DFT (PBEsol) gives LiHS (Pmc21) (-3% uniaxial strain along [010], other dimensions held) a calculated smallest direct gap of 3.319 eV.

Stillinger-Weber (force field) predicts that a 2D sheet of ordered W0.5Mo0.5Se2 (+2.25% uniaxial strain along the shortest lattice vector, other dimensions fixed) has an energy relative to the unstrained cell of 5.743 meV/atom and a uniaxial stress, positive in tension of 2.567 N/m.